| compound | space group | case | method | remark | result |
|---|---|---|---|---|---|
| amorphous HfO₂ surface at a coverage of 6.7 OH per nm² | - | F atom (bonded to Xe, and to Hf of the surface) of intact adsorbed XeF2, surface coverage 0.84 nm⁻² | HSE06 ΔSCF on r2SCAN+rVV10 geometries | not checked against measurements; one small patch, and a learned potential made the glass; at best metastable, as a reacted form is lower; less sure, as electrons probably drifted into a level that the hole pulls down | F 1s core-level shift with respect to Xe-bound F in gaseous XeF₂ -0.96 eV |
| hydroxylated α-Al₂O₃ (0001) facet with bridge-bonded OH at a surface concentration of 15.3/nm² | - | F atom (bonded to W; accepting an H bond from O; one of 5 alike) of intact adsorbed WF6, surface coverage 0.73 nm⁻² | PBEsol ΔSCF on r2SCAN+rVV10 geometries | not checked against measurements; a bond of the surface opens; less sure, as electrons probably drifted into a level that the hole pulls down | F 1s core-level shift with respect to W-bound F in gaseous WF₆ -4.03 eV |
| hydroxylated α-cristobalite SiO₂(101) (single silanols, 4.9 OH/nm²) | - | F atom (bonded to Nb) of intact adsorbed NbF5, surface coverage 0.61 nm⁻² | r2SCAN ΔSCF on r2SCAN+rVV10 geometries | not checked against measurements | F 1s core-level shift relative to F bonded to Nb in gas-phase NbF₅ (heavy-atom neighbor at 1.84 Å) -1.05 eV; initial-state part of the F 1s shift (relative to F bonded to Nb in gaseous NbF5, 1.84 Å from its heavy neighbour) -0.30 eV; final-state (screening) part of the F 1s shift (relative to F bonded to Nb in gaseous NbF5, 1.84 Å from its heavy neighbour) -0.75 eV |
| clean Si(100)-p(2×2) with buckled dimers | - | F atom (bonded to Ta, and to Si of the surface) of intact adsorbed TaF5, surface coverage 0.85 nm⁻² | HSE06 ΔSCF on r2SCAN+rVV10 geometries | not checked against measurements; partly dissociated, with a bond stretched by over 18% | F 1s core-level shift relative to F bonded to Ta in gas-phase TaF₅ (heavy-atom neighbor at 1.88 Å) -1.40 eV |
| clean (110) surface of molybdenum | - | F atom (bonded to C; one of 3 alike) of intact adsorbed hexafluorobutadiene, surface coverage 0.89 nm⁻² | RPBE ΔSCF on r2SCAN+rVV10 geometries | not checked against measurements; at best metastable, as a reacted form is lower | F 1s binding energy shift relative to F bonded to C in gas-phase C₄F₆ (1.31 Å from its heavy neighbor), with the adsorbate-free surface's work function added -4.13 eV |
| clean (111) surface of iridium | - | F atom (bonded to Si; one of 2 alike) of intact adsorbed SiF2, surface coverage 0.98 nm⁻² | RPBE ΔSCF on r2SCAN+rVV10 geometries | not checked against measurements | F 1s binding energy shift relative to F bonded to Si in gas-phase SiF₂ (work function of the adsorbate-free surface added) -2.73 eV |
| β-Si₃N₄ (0001) facet functionalized with NH₂ at 6.0/nm² and NH at 6.0/nm² | - | F atom (bonded to Ti; one of 2 alike) of intact adsorbed TiF4, surface coverage 0.67 nm⁻² | HSE06 ΔSCF on r2SCAN+rVV10 geometries | not checked against measurements | F 1s core-level shift with respect to Ti-bound F in gaseous TiF₄ -4.10 eV |
| clean NiSi(010) slab (Miller indices referred to the Pnma cell with b shortest) | - | F atom (bonded to Mo, and to Ni of the surface) of intact adsorbed MoF6, surface coverage 0.89 nm⁻² | RPBE ΔSCF on r2SCAN+rVV10 geometries | not checked against measurements; the thin slab distorts; the surface is metastable, as it has a lower form; partly dissociated, with a bond stretched by over 18%; at best metastable, as a reacted form is lower | F 1s binding energy shift relative to F bonded to Mo in gas-phase MoF₆ (work function of the adsorbate-free surface added) -4.06 eV |
| InGaZnO₄ | P2/m, No. 10 | (F_O–Mg_Zn) defect complex, Ga and Zn ordered in rows, charge +1, on the O site with 1 Zn at 1.98 Å and 3 In at 2.15 to 2.17 Å, atom: F with 1 Mg at 2.03 Å and 3 In at 2.34 to 2.36 Å, part of the defect | PBEsol ΔSCF on r2SCAN geometries | such values missed their lab check, which had only other elements | F 1s core-level shift with respect to F_O in the +1 charge state 0.21 eV |